Simulation summary

r2SCAN on HSE06 geometries run on 4H-silicon carbide, Al–Cl complex (Al_Si–Cl_C), 4H polytype, charge -1, spin 1/2, on the hexagonal site of C and the quasi-cubic site of Si, about C1 symmetry, nucleus: Si with 3 C at 1.83 to 1.84 Å, 1 Cl at 2.47 Å and 1 Si at 2.63 Å, with the most spin finished: N↑ − N↓ in the atom's Voronoi cell = 0.323 electrons
hybrid DFT (HSE06) run on monoclinic hafnia, Ca–Sn complex (Ca_Hf–Sn_Hf), charge -1, spin 1/2, about C1 symmetry, nucleus: Hf with 7 O at 1.98 to 2.32 Å, 2.09 Å from the atom with the most spin (remark: this charge is never the stable one) finished: N↑ − N↓ in the atom's Voronoi cell = -0.015 electrons, s contribution to the site's PAW-sphere spin magnetisation = -0.001 electrons, p contribution to the site's PAW-sphere spin magnetisation = -0.001 electrons, atomic d spin population ρd (PAW sphere) = -0.015 electrons